Simulation summary

Task: estimate the r2SCAN+rVV10 result for a surface W atom (bonded to 10 W, and to N of the adsorbate; 0.1 Å above the adsorbate-free surface's top heavy atom; one of 2 alike) beside the adsorbed product of the step NH3 → NH2* + H* (NH3 dissociates at a bond to H) on pristine tungsten (110) substrate (adsorbed at a surface density of 0.88 × 10¹⁴ per cm²) (remark: the product may have lower forms).
Answer: lower end of the W–W bond-length range 2.72 Å, maximum W–W bond length 3.19 Å and surface–adsorbate W–N bond length 2.16 Å